Calculated properties

| Compound | Functional | Remark | Result |
|---|---|---|---|
| Cd(0001)/CdF₂(111) | r2SCAN+rVV10 | this method failed a lab check: a work of adhesion's change between two substrates | interfacial work of separation 0.56 J/m2; W_ad (capped at 2γ_metal) 0.56 J/m2; wetting angle θ 77 deg |
| monoclinic LuNbO₄(110)/mullite-type Bi₂Al₄O₉(010) junction | r2SCAN+rVV10 | - | interfacial work of separation 0.78 J/m2; d_min (film–substrate) 2.24 Å; dipole potential step across the interface -0.17 eV |
| cubic CoSi(110)/orthorhombic Ca₂Ge(011) junction | r2SCAN+rVV10 | this method failed a lab check: work of separation | interfacial work of separation 2.06 J/m2 |
| P63mc InN(11-20) on P-4m2 AlInP2(100) [zincblende (110)] | r2SCAN+rVV10 | - | interfacial work of separation 1.83 J/m2; d_min (film–substrate) 1.78 Å; dipole potential step across the interface -1.14 eV |
| Tl(0001) on Ti-ended Ti2AlC(0001) (211 MAX structure) | r2SCAN+rVV10 | - | interfacial work of separation 2.36 J/m2; W_ad (capped at 2γ_metal) 0.94 J/m2; wetting angle θ 0 deg; equilibrium interface separation d_eq 2.51 Å |
| Co(0001)/PbWO₄(001) | r2SCAN+rVV10 | this method failed a lab check: a work of adhesion's change between two substrates | interfacial work of separation 0.86 J/m2; W_ad (capped at 2γ_metal) 0.86 J/m2; wetting angle θ 132 deg |
| hexagonal Nb₄AlC₃(0001)/orthorhombic SrN₆(011) junction | r2SCAN+rVV10 | this method failed a lab check: work of separation | interfacial work of separation 2.13 J/m2 |
| monoclinic HfSe₃(001)/α-SnWO₄(010) junction | r2SCAN+rVV10 | - | interfacial work of separation 0.19 J/m2; d_min (film–substrate) 3.53 Å; dipole potential step across the interface -0.21 eV |
| monoclinic Ba₂ZnO₃(001)/orthorhombic Ca₂SnO₄(111) junction | r2SCAN+rVV10 | - | interfacial work of separation 1.67 J/m2; d_min (film–substrate) 2.10 Å; dipole potential step across the interface -0.73 eV |
| monoclinic Ni₃Sn₄(100)/tetragonal CaO₂(001) junction | r2SCAN+rVV10 | this method failed a lab check: work of separation | interfacial work of separation 3.02 J/m2 |
| trigonal Ge₂Sb₂Te₅(0001)/cubic PbSe(111) junction | r2SCAN+rVV10 | - | interfacial work of separation 0.36 J/m2; d_min (film–substrate) 3.44 Å; dipole potential step across the interface 0.29 eV |
| cubic LaMg₂(111)/cubic PtSn₂(111) junction | r2SCAN+rVV10 | - | interfacial work of separation 1.98 J/m2; d_min (film–substrate) 2.97 Å; contact potential difference Φ(LaMg₂) − Φ(PtSn₂) -1.20 eV |
| TaN(10-10) [P-62m]/orthorhombic BaB₂Se₆(001) junction | r2SCAN+rVV10 | this method failed a lab check: work of separation | interfacial work of separation 2.02 J/m2 |
| Pt(001)/CdF₂(110) | r2SCAN+rVV10 | this method failed a lab check: a work of adhesion's change between two substrates | interfacial work of separation 1.06 J/m2; W_ad (capped at 2γ_metal) 1.06 J/m2; wetting angle θ 125 deg |
| tetragonal Nb₃B₂(110)/trigonal AlPO₄(0001) junction | r2SCAN+rVV10 | this method failed a lab check: work of separation | interfacial work of separation 2.47 J/m2 |
| P21/c MoO2(010) on Im-3m Li(111) | r2SCAN+rVV10 | - | interfacial work of separation 3.31 J/m2; d_min (film–substrate) 1.80 Å; contact potential difference Φ(MoO₂) − Φ(Li) 3.11 eV |